When intergranular Cu in hcp Ru (Σ7 (0001) twist boundary) (occupying Ru lattice sites, 0.75 solutes per nm²) is calculated with r²SCAN, the minimum Cu–Ru separation is 2.46 Å, the net Bader charge of the Cu solute atom is 0.05 e and the normal expansion relative to the clean grain boundary is 0.00 Å.